Simulation summary

[DFT-r2SCAN] 4H-SiC, interstitial H paired with a substitutional vanadium impurity at the Si site, 4H polytype, charge +1, C1 but nearly Cs symmetry, atom: the defect's H, with 1 C and 1 V as neighbours: Einstein frequency along the stiffest axis (all other atoms fixed) = 2978 cm-1, second-highest vibrational wavenumber from the single-atom partial Hessian (all other atoms frozen) = 803 cm-1, single-atom vibrational frequency in the softest direction with all other atoms frozen = 575 cm-1
[DFT-r2SCAN] alpha-quartz SiO2 (P3221), Al on Si's site next to C on Si's site, charge -1, C1 symmetry, atom: the defect's C, with 4 O as neighbours: Einstein frequency along the stiffest axis (all other atoms fixed) = 1054 cm-1, second-highest vibrational wavenumber from the single-atom partial Hessian (all other atoms frozen) = 906 cm-1, single-atom vibrational frequency in the softest direction with all other atoms frozen = 856 cm-1
[DFT-r2SCAN] ferroelectric orthorhombic HfO2, substitutional Sr impurity at the Hf site paired with a substitutional N impurity at the O site, charge 0, at a 3-fold site of O, C1 symmetry, atom: the defect's N, with 1 O, 3 Hf and 1 Sr as neighbours: Einstein frequency along the stiffest axis (all other atoms fixed) = 771 cm-1, second-highest vibrational wavenumber from the single-atom partial Hessian (all other atoms frozen) = 617 cm-1, single-atom vibrational frequency in the softest direction with all other atoms frozen = 349 cm-1